monoclinic ordered InAs0.25P0.25Sb0.5 (Cm, no. 8); MN15; computed band-gap energy: 1.19 eV